KCa2BiO5 [Immm, no. 71] / MACE-MPA-0 (machine-learned potential) / energy of formation -2.1 eV/atom
Ba2ZnNAs [P21/m], neutral N interstitial, 30-atom cell, from the pure elements / DFT-PBEsol / defect formation energy 0.6 eV
Ca2Pd6Ga [C2/m, no. 12] / DFT-PBEsol / volume 18 Å³/atom
Hf6C3O2 [C2/m, no. 12] / hybrid DFT (HSE06) / computed band gap 0.0 eV
4H-silicon carbide / PBE0 / computed widest gap near the Fermi level 3.890 eV / computed gap between filled and empty levels 3.890 eV; vs observed: band gap 3.3 eV (4H, indirect)
ordered Mg0.4Cd0.6S (100) surface [I-4m2, no. 119], film thickness 4.1 Å / DFT-PBEsol / surface energy 0.4 J/m2
Y4Rh2Au (10-11) surface [R-3m, no. 166], film thickness 12.4 Å / hybrid DFT (HSE06) / work function 2.9 eV
Ga2SSeTe (010) surface [Cm, no. 8], film thickness 9.7 Å / hybrid DFT (HSE06) / electron affinity 3.5 eV
Mg2Cd3S2Se3 (010) surface [Cm, no. 8], film thickness 6.3 Å / MS-B86bl / computed band gap 2.5 eV
LiMoOsAl [F-43m, no. 216], substitutional Cd on the Al site, substituted fraction x = 1/8 / optB86b-vdW / density of states within about 0.4 eV of the Fermi level 0.331 states/eV per atom
Ba2MgO3 (001) surface [C2/c, no. 15], film thickness 12.5 Å / HISS / electron affinity 1.0 eV
AlTiSiN [P63mc, no. 186] / DFT-PBEsol (remark: without LO-TO splitting) / top optical phonon 539 cm-1